Simulation summary

| crystal | case | functional | remark | result |
|---|---|---|---|---|
| cleavage of the Si–Si bond in the Si cluster model Si(SiH3)(OH)2-SiH3 by aqueous OH⁻ | 2 further explicit waters, etchant at 1 mol/L, associative path | ωB97M-V/C-PCM//B3LYP-D4 | this method missed its lab check | relative Gibbs energy of the post-reaction complex (25 °C, separated reactants as zero) -137.1 kJ mol⁻¹ |
| surface reaction Rh(acac)3(ads) → Rh(acac)2(ads) + acac(ads) on Rh(111) at an initial Al coverage of 11.4 nm⁻² | 1.57 nm² cell, acac: acetylacetonate | RPBE//rev-vdW-DF2 | the layer has a lower arrangement that the search missed; the barrier may be far too high, as the path may not begin at the reactant's lowest pose; the search may have missed a lower arrangement of the layer; the path may rise further; only an estimate, as no saddle converged; further bonds break past the saddle | saddle-point energy with respect to the gaseous reactant 0.73 eV |